DFT results

Within r2SCAN ΔSCF on r2SCAN+rVV10 geometries, a C atom (in C8H25HfN4; bonded to 3 H and N; C-N 1.48 Å; one of 4 alike) of reacted Hf(NMe2)4 (turned into C8H26HfN4O (with H2O from the slab, on Ge and O)) on (2×1)-reconstructed Ge(100) surface with one Ge–OH and one Ge–H per dimer, all Ge–OH on the same side of the row (surface coverage 0.78 nm⁻²) (remark: its lab check passed, but had no case like this; other products may be lower) is found to have a core-level C 1s binding energy (from the vacuum level of the adsorbate-free surface, calibrated to one measured line) of 289.90 eV.

A C atom (bonded to 2 H and 2 C) of intact adsorbed EtCOOH on fluorinated (-111) surface of monoclinic HfO2 with 18.3 F atoms per nm² (surface coverage 0.76 nm⁻²) was studied in HSE06 ΔSCF on r2SCAN+rVV10 geometries (remark: its lab check passed, but had no case like this; the surface is metastable, as it has a lower form; a bond of the surface opens), where its core-level C 1s binding energy (from the vacuum level of the adsorbate-free surface, calibrated to one measured line) equals 291.77 eV.

Within HSE06 ΔSCF on r2SCAN+rVV10 geometries, a C atom (in a molecule with no bond to the surface; bonded to 3 H and N; one of 2 alike) of intact adsorbed 1,3-dimethylimidazol-2-ylidene on hydroxyl-terminated α-Al2O3(0001) at a bridging OH coverage of 15.3 nm⁻² (surface coverage 0.73 nm⁻²) is found to have a core-level C 1s binding energy (from the vacuum level of the adsorbate-free surface, calibrated to one measured line) of 290.98 eV.

A C atom (in a molecule with no bond to the surface; bonded to 3 H and N; one of 8 alike) of intact adsorbed Sn(NMe2)4 on β-Si3N4 (0001) with surface densities of 6.0 nm⁻² for NH2 and 6.0 nm⁻² for NH (surface coverage 0.67 nm⁻²) was studied in PBEsol ΔSCF on r2SCAN+rVV10 geometries (remark: its lab check passed, but had no case like this), where its core-level C 1s binding energy (from the vacuum level of the adsorbate-free surface, calibrated to one measured line) equals 290.42 eV.

A C atom (in a molecule with no bond to the surface; bonded to 3 H and O; one of 3 alike) of intact adsorbed Si(nPr)(OMe)3 on (101) surface of α-cristobalite SiO2 with a single-silanol density of 4.9 nm⁻² (surface coverage 0.61 nm⁻²) was studied in r2SCAN ΔSCF on r2SCAN+rVV10 geometries (remark: its lab check passed, but had no case like this), where its core-level C 1s binding energy (from the vacuum level of the adsorbate-free surface, calibrated to one measured line) equals 292.46 eV.

Within r2SCAN ΔSCF on r2SCAN+rVV10 geometries, a C atom (in C8H20N2Si; bonded to N and 3 C; C-N 1.47 Å, C-C 1.53 Å) of reacted SiH2(NHtBu)2 (split into C8H20N2Si (on O and Ru) and 2 × H (on Ru)) on O-precovered Ru(0001) (0.25 ML, hcp sites, 2×2) (surface coverage 0.57 nm⁻²) (remark: its lab check passed, but had no case like this; other products may be lower) is found to have a core-level C 1s binding energy (from the Fermi level, calibrated to one measured line) of 285.77 eV.

Within r2SCAN ΔSCF on r2SCAN+rVV10 geometries, a C atom (in CH3AlCl; bonded to 3 H and Al) of the adsorbed product of the step O-H* + AlMe2Cl → O-AlMeCl* + CH4 on hydroxylated monoclinic ZrO2 (001) facet with 7.5 μ-OH groups per nm² (surface coverage 0.93 nm⁻²) (remark: its lab check passed, but had no case like this; the product may have lower forms) is found to have a core-level C 1s binding energy (from the vacuum level of the adsorbate-free surface, calibrated to one measured line) of 287.94 eV.

A C atom (bonded to 3 H and O) of intact adsorbed MeOH on clean GaN(10-10) (surface coverage 1.01 nm⁻²) was studied in r2SCAN ΔSCF on r2SCAN+rVV10 geometries (remark: its lab check passed, but had no case like this; at best metastable, as a reacted form is lower), where its core-level C 1s binding energy (from the vacuum level of the adsorbate-free surface, calibrated to one measured line) equals 292.16 eV.